Computed values

We ran RPBE//rev-vdW-DF2 on the reaction cyclo[CH(O)CHCHCHCH]* + O* → cyclo[CCHCH(O)CHCH]* + OH* on Rh(100) and found that its activation barrier from the separately adsorbed reactants is 1.54 eV.

We ran r2SCAN+rVV10 on the band of the O-H stretch of OH bonded to Mo (one mode per cell) at the reacting site after the step O-MoCl3(OH)* + H2O → O-MoCl2(OH)2* + HCl (earlier: MoCl5 binds at O-H and loses Cl as HCl, then H2O replaces the grafted group's Cl with OH, releasing HCl) on α-cristobalite SiO2(101) with 4.9 single silanols per nm² (1.6 nm² cell) (remark: the product may have lower forms) and found that its mean length of the stretching bonds is 0.969 Å and its Cartesian force constant between the bond's two atoms (along the bond) is 46.8 eV/Å².